First-principles data

According to r²SCAN+U, orthorhombic MnZn3O4 [Pmn2_1] (temperature: 300) has a four-phonon contribution to the total scattering rate of heat-carrying phonons at 300 K (BTE, r2SCAN+U) of 13.4 %, a Λ_50 (r2SCAN+U phonon BTE, 300 K) of 76.8 nm and an increase in κ_L for isotopically pure versus natural material at 300 K in r2SCAN+U of 6.3 %.
At the r²SCAN+U level, Ni2SiO4 [Fd-3m] (temperature: 300, grain: 20) shows a four-phonon contribution to the total scattering rate of heat-carrying phonons at 300 K (BTE, r2SCAN+U) of 2.8 % and a Λ_50 (r2SCAN+U phonon BTE, 300 K) of 122.2 nm.
At the r²SCAN+U level, hexagonal vanadium(II) oxide [P6_3/mmc] (temperature: 300) shows a four-phonon contribution to the total scattering rate of heat-carrying phonons at 300 K (BTE, r2SCAN+U) of 8.4 %, a Λ_50 (r2SCAN+U phonon BTE, 300 K) of 117.8 nm and an increase in κ_L for isotopically pure versus natural material at 300 K in r2SCAN+U of 0.1 %.
According to r²SCAN+U, GdBiTi2O7 [P21] (temperature: 300) has a four-phonon contribution to the total scattering rate of heat-carrying phonons at 300 K (BTE, r2SCAN+U) of 17.0 % and a Λ_50 (r2SCAN+U phonon BTE, 300 K) of 21.7 nm.
According to r²SCAN+U+rVV10, monoclinic VBrF2 [C2/m] (temperature: 300) has a four-phonon contribution to the total scattering rate of heat-carrying phonons at 300 K (BTE, r2SCAN+U) of 13.0 % and a Λ_50 (r2SCAN+U phonon BTE, 300 K) of 19.8 nm.
According to r²SCAN+U, monoclinic MoLuO4 [C2/c] (temperature: 300) has a four-phonon contribution to the total scattering rate of heat-carrying phonons at 300 K (BTE, r2SCAN+U) of 4.1 % and a Λ_50 (r2SCAN+U phonon BTE, 300 K) of 34.5 nm.
At the r²SCAN+U level, rhombohedral Mo3WO6 [R3] (temperature: 300) shows a four-phonon contribution to the total scattering rate of heat-carrying phonons at 300 K (BTE, r2SCAN+U) of 2.0 %, a Λ_50 (r2SCAN+U phonon BTE, 300 K) of 96.3 nm and an increase in κ_L for isotopically pure versus natural material at 300 K in r2SCAN+U of 2.0 %.
At the r²SCAN+U level, tetragonal Ni3Hg2SbO8 [P4_32_12] (temperature: 300) shows a four-phonon contribution to the total scattering rate of heat-carrying phonons at 300 K (BTE, r2SCAN+U) of 7.3 % and a Λ_50 (r2SCAN+U phonon BTE, 300 K) of 33.7 nm.